monoclinic C2H3AgClN (space group No. 11) by HSE06+D3(BJ) -> computed band gap 4.50 eV
Ga2Al2N3P (space group Cmm2) by DFT (PBEsol) -> compression modulus 151 GPa
tetragonal TaPd2Zn (space group No. 123) by DFT (r2SCAN) -> average volume per atom 15.0 Å³ per atom
cubic LiRuPdIn (space group No. 216) by HISS+SOC -> average volume per atom 15.0 Å³ per atom
tetragonal AgSbSn2 (space group No. 123) by r2SCAN+SOC -> E_form 0.25 eV per atom
tetragonal LaTi2Ir3 (space group No. 123) by vdW-DF3-opt2 -> average volume per atom 17.1 Å³ per atom
tetragonal CoPt2Sn (space group No. 123) by DFT (PBEsol) (remark: not the ground state; without LO-TO splitting) -> highest-frequency Γ mode without LO–TO splitting 205 cm⁻¹
orthorhombic Mg2Cd3S5 (space group No. 44), under biaxial strain of +1% in the (100) plane by DFT (r2SCAN) (remark: without LO-TO splitting) -> highest-frequency Γ mode without LO–TO splitting 348 cm⁻¹